Calculations on Pb4Zn2S3Se3 in P3m1 with r2SCAN yield a conduction-band effective mass of 0.69 m_0.

With rev-vdW-DF2, we obtain for Ca3SnPb2Se6 in C2/m a conduction-band effective mass of 0.11 m_0.

With PBEsol, we obtain for MgWO4 in Cmcm (remark: doubtful) a conduction-band effective mass of 1.30 m_0.

With TASK, we obtain for Tl3BiSe3 in R3m a conduction-band effective mass of 0.62 m_0.